EtOH adsorbed on α-cristobalite SiO2(101) with 4.9 F per nm², undissociated, 0.61 molecules/nm²
functional: r2SCAN+rVV10
substrate deformation energy E_def,sub: 0.07 eV
adsorbate deformation energy: 0.00 eV
adsorbate-surface interaction energy E_int at the adsorbed geometry: -0.56 eV
nonlocal vdW term of the adsorption energy: -0.20 eV

NH2 adsorption on fluorinated monoclinic HfO2(001), bridging F coverage 7.6 nm⁻², undissociated, 0.95 molecules/nm²
functional: r2SCAN+rVV10
remark: one of several forms of this termination; the surface is metastable, as it has a lower form
substrate deformation energy E_def,sub: 0.22 eV
adsorbate deformation energy: 0.05 eV
adsorbate-surface interaction energy E_int at the adsorbed geometry: -1.64 eV
nonlocal vdW term of the adsorption energy: -0.15 eV
ΔZPE of adsorption: 0.13 eV
ω_max of the adsorbate (harmonic): 3525 cm⁻¹